{"formula": "InGaZnO₄ (amorphous, quench rate = 3 K/ps)", "case": "Ga atom (bonded to 4 O; 2.46 Å from the defect) at interstitial H (charge -1; as H on metal; nearest metals Zn at 1.5 Å, Ga at 2.5 Å, Ga at 2.7 Å, In at 2.9 Å and Ga at 3.0 Å)", "xc": "LAK on r²SCAN geometries", "remark": "such values missed their lab check; a learned potential made the glass; usually not the lowest form at this charge; includes a lasting rearrangement of the glass; the sign means little, as η is near 1", "quadrupole coupling C_Q of ⁷¹Ga [MHz]": 29.6}